Computed values

We ran DFT-HSE06 on substitutional O on the N site near the interface of Al2O3 on GaN(0001) (0.9 Å into the GaN from interface 1, the Ga face, (0001), of GaN against Al2O3) (remark: one site in one model; one charge is only metastable; this method missed its lab check) and found that its transition level above valence band of GaN (+1/0) is 3.69 eV and its transition level above valence band of GaN (+1/-1) is 3.24 eV. We ran DFT-HSE06 on an interfacial N dangling bond backed by three Ga, with F added, in SiO2 on the polar faces of GaN (1.1 Å into the GaN from interface 2, the N face, (000-1), of GaN against SiO2) (remark: one site in one model; a lower structure may be missing; the passivant doesn't stay bonded at the defect; the defect moves or rebonds away from this site; this method missed its lab check) and found that its transition level above valence band of GaN (0/-2) is 2.29 eV.